[HSE06 on r²SCAN geometries] amorphous In-Ga oxide (In:Ga = 3:1), O atom (bonded to 2 In and 1 Ga at 1.87 to 2.17 Å), defect-free, quenched sample 3 (remark: such values missed their lab check; a learned potential made the glass): NQCC C_Q for ¹⁷O = 5.75 MHz
[r2SCAN meta-GGA] amorphous InGaZnO4 of low density (4.75 g/cm³), O atom (of a hydroxyl; neighbours In at 2.12 Å (which has 5 O), In at 2.40 Å (5 O); H at 0.979 Å; 0.98 Å from the defect) at interstitial H (charge +1; as a hydroxyl; nearest metals In at 2.6 Å, In at 2.6 Å, In at 3.0 Å, Ga at 3.0 Å and Zn at 3.3 Å) (remark: such values missed their lab check; a learned potential made the glass; the sign means little, as η is near 1): NQCC C_Q for ¹⁷O = 5.70 MHz, η (EFG) = 0.99
[HSE06 on r²SCAN geometries] amorphous In2O3, O atom (neighbours In at 2.18 Å (which has 5 O), In at 2.19 Å (5 O), In at 2.21 Å (5 O), In at 2.24 Å (6 O); 2.32 Å from the defect) at interstitial H (charge -1; as H on metal; nearest metals In at 1.7 Å, In at 2.0 Å, In at 3.0 Å, In at 3.1 Å and In at 3.1 Å) (remark: such values missed their lab check; a learned potential made the glass; usually not the lowest form at this charge; includes a lasting rearrangement of the glass): NQCC C_Q for ¹⁷O = -1.56 MHz, η (EFG) = 0.74
[LAK on r²SCAN geometries] amorphous In-Ga-Zn oxide (In:Ga:Zn = 2:1:3), O atom (bonded to 2 In, 1 Ga and 1 Zn; 3.89 Å from the defect) at interstitial H (charge +1; as a hydroxyl; nearest metals Ga at 2.4 Å, In at 2.6 Å, In at 2.7 Å, In at 2.8 Å and In at 3.1 Å) (remark: such values missed their lab check; a learned potential made the glass): NQCC C_Q for ¹⁷O = -2.66 MHz